TaNbVN3 (P3m1) by PET-OMAD-S (machine-learned potential) -> minimum optical phonon frequency ω_min at the Γ point (imaginary modes negative) 142.3 cm-1
Al3P2As (P3m1), -2.4% axial strain in the [0001] direction by GGA-PBE -> minimum optical phonon frequency ω_min at the Γ point (imaginary modes negative) 76.56 cm-1, ε_∞ (isotropic average) 8.519, directionally averaged long-wavelength refractive index 2.919, birefringence Δn (n_e − n_o) -0.034
Ca2SnZrO6 (Fm-3m) by GGA-PBEsol -> minimum optical phonon frequency ω_min at the Γ point (imaginary modes negative) -232.1 cm-1
InAlO3 (Pm-3m), in the unit cell of LaAlO3 by GGA-PBEsol -> minimum optical phonon frequency ω_min at the Γ point (imaginary modes negative) -308.6 cm-1
Al4P2AsSb (R3m) by GFN1-xTB (tight binding) -> minimum optical phonon frequency ω_min at the Γ point (imaginary modes negative) 15.22 cm-1
InAlP2 (P-4m2) by GFN1-xTB (tight binding) -> minimum optical phonon frequency ω_min at the Γ point (imaginary modes negative) 67.35 cm-1
2H-SiGe by r²SCAN -> minimum optical phonon frequency ω_min at the Γ point (imaginary modes negative) 77.78 cm-1
Si2GeSn (P3m1), pressurized to 2 GPa by GGA-PBE -> minimum optical phonon frequency ω_min at the Γ point (imaginary modes negative) 51.60 cm-1
BaAlGa (P-6m2) by vdW-DF2 -> minimum optical phonon frequency ω_min at the Γ point (imaginary modes negative) 69.60 cm-1
InAgSn2O6 (I-42m) by SevenNet-0 (machine-learned potential) -> minimum optical phonon frequency ω_min at the Γ point (imaginary modes negative) -201.8 cm-1
Rb2CaH4 (I4/mmm), (110) in-plane biaxial strain of -3% by r²SCAN -> minimum optical phonon frequency ω_min at the Γ point (imaginary modes negative) 56.58 cm-1
cubic Ag2O (Pn-3m) by PET-OMat-S (machine-learned potential) -> minimum optical phonon frequency ω_min at the Γ point (imaginary modes negative) 29.06 cm-1
RuNiGe2 (P4/mmm), (001) in-plane biaxial strain of +3% by GGA-PBE -> minimum optical phonon frequency ω_min at the Γ point (imaginary modes negative) 86.83 cm-1
Al2PSb (R3m) by GGA-PBEsol -> minimum optical phonon frequency ω_min at the Γ point (imaginary modes negative) 69.46 cm-1
hexagonal Na3P, in the unit cell of Na3As by PW91 -> minimum optical phonon frequency ω_min at the Γ point (imaginary modes negative) -87.60 cm-1
TiWN2 (R-3m) by MACE-MPA-0 (machine-learned potential) -> minimum optical phonon frequency ω_min at the Γ point (imaginary modes negative) -80.11 cm-1
RhCo2 (P-3m1) by PET-OMat-S (machine-learned potential) -> minimum optical phonon frequency ω_min at the Γ point (imaginary modes negative) 108.7 cm-1
Hf2Au (I4/mmm), on the lattice of Hf2Cu by GGA-PBEsol -> minimum optical phonon frequency ω_min at the Γ point (imaginary modes negative) 110.1 cm-1
VO2 (P42/mnm), on the lattice of SnO2 by GGA-PBEsol -> minimum optical phonon frequency ω_min at the Γ point (imaginary modes negative) -384.0 cm-1
AlSc2N3 (P-3m1) by GGA-PBE -> minimum optical phonon frequency ω_min at the Γ point (imaginary modes negative) 176.8 cm-1
MgY2Te4 (P-6m2), +2% biaxial strain in the (0001) plane by GGA-PBE -> minimum optical phonon frequency ω_min at the Γ point (imaginary modes negative) 29.14 cm-1
NiGeC (F-43m) by MACE-MPA-0 (machine-learned potential) -> minimum optical phonon frequency ω_min at the Γ point (imaginary modes negative) 30.30 cm-1
V2WTi (Fm-3m) by PET-OMat-S (machine-learned potential) -> minimum optical phonon frequency ω_min at the Γ point (imaginary modes negative) 165.7 cm-1
GeSi3 (P-4m2), +2.4% biaxial strain in the (100) plane by GGA-PBEsol -> minimum optical phonon frequency ω_min at the Γ point (imaginary modes negative) 122.4 cm-1